DFT results

Within LAK on r²SCAN geometries, a Zn atom (bonded to 4 O; 2.78 Å from the defect) at an O vacancy (charge +2; the missing O was bonded to 1 In, 1 Ga and 1 Zn; nearest metals Ga at 1.8 Å, Zn at 1.8 Å, In at 2.2 Å, Zn at 2.8 Å and Zn at 3.3 Å) in low-density a-InGaZnO₄ (ρ = 5.53 g/cm³) (remark: such values missed their lab check; a learned potential made the glass) is found to have a ⁶⁷Zn C_Q of -26.5 MHz.